According to r2SCAN+D3(BJ), InGaS2 (space group R3m) has a mean electron mass of 0.20 electron masses.
At the PBE+D3(BJ) level, ScBi2SbTe6 (space group Cm) (remark: doubtful: differences from other cells or methods may come from unequal k-meshes, smearings or other settings) shows a mean electron mass of 0.18 electron masses.
At the LDA level, a 2D sheet of CdI2-type HfSe2 (2-layer slab) shows a mean electron mass of 0.32 electron masses.
At the GGA-PBE level, a 2D sheet of Mo2SSe2Te (space group P21/m) (1 ML) shows a mean electron mass of 0.56 electron masses.
According to PBE+D3(BJ), MoSSe (space group Pm) (remark: doubtful) has a mean electron mass of 0.54 electron masses.
At the GGA-PBE level, SrGeMoO6 (space group P312) shows a mean electron mass of 0.81 electron masses.
According to rev-vdW-DF2, Sb3GaSeS3Te2 (space group Cm) (remark: doubtful: the gap is so narrow that the bands may be inverted) has a mean electron mass of 0.23 electron masses.
According to optB86b-vdW, TaReS4 (space group Pm) has a mean electron mass of 0.67 electron masses.
According to GGA-PBEsol, Sn2Ge2Se2STe (space group Pm) has a mean electron mass of 0.36 electron masses.
According to GGA-PBEsol, Ba3SrSi4N8 (space group Cm) has a mean electron mass of 1.00 electron masses.
According to PBE+D3, La2SeO6 (space group C2/c) has a mean electron mass of 0.71 electron masses.
At the optB88-vdW level, BaSrZn2O2S2 (space group Amm2) shows a mean electron mass of 0.24 electron masses.
At the r2SCAN+rVV10 level, Ca3SSe2 (space group P-6m2) shows a mean electron mass of 0.57 electron masses.
According to GGA-PBEsol, YSc2In3N6 (space group C2/m) (remark: doubtful: the gap is so narrow that the bands may be inverted) has a mean electron mass of 0.08 electron masses.
According to WC, MgSiO3 (space group C2/m) has a mean electron mass of 0.38 electron masses.
At the r2SCAN+D4 level, AlCl3 (space group C2/m) shows a mean electron mass of 1.01 electron masses.